Calculated properties

CsCoScSe$_{3}$ (Cmcm, No. 63) | r2SCAN+rVV10 | calculated energy gap: 0.81 eV
MgRhPuO$_{6}$ (P$\bar{3}$1c, No. 163) | HSE06 | calculated energy gap: 1.81 eV
neptunium(V) fluoride (I4/m, No. 87) | HSE06 | calculated energy gap: 3.76 eV
HgScCl3 (R-3) | HSE06 | calculated energy gap: 1.47 eV